[DFT (r2SCAN)] Nb4N4SO3 (P1) (remark: doubtful): effective mass of electrons = 1.09 m₀
[DFT (r2SCAN)] GaAlB2Sb4 (Cm) (remark: doubtful): effective mass of electrons = 0.28 m₀
[DFT (PBEsol)] Na3InI2Cl4 (P-1): effective mass of electrons = 0.56 m₀
[DFT (LDA)] YAlN2 (P3m1): effective mass of electrons = 0.25 m₀
[DFT (r2SCAN)] AgCdCl3 (C2/m): effective mass of electrons = 0.35 m₀
[DFT (LDA)] ScAlN2 (P3m1) (remark: doubtful): effective mass of electrons = 0.77 m₀
[DFT (LDA)] BaTaNbO6 (Cm): effective mass of electrons = 1.20 m₀
[hybrid DFT (HSE06)] Ge2SO3 (Cm): effective mass of electrons = 0.36 m₀
[HISS] TiMnRhGe (F-43m): effective mass of electrons = 4.00 m₀
[r2SCAN+D3(BJ)-ATM] BaV2F6 (P-31m) (remark: not the ground state): effective mass of electrons = 0.55 m₀
[DFT (LDA)] Na2GeBr3Cl (Amm2) (remark: doubtful): effective mass of electrons = 0.66 m₀
[r2SCAN+D3(BJ)] ZrTe2S6 (C2/m) (remark: doubtful): effective mass of electrons = 0.45 m₀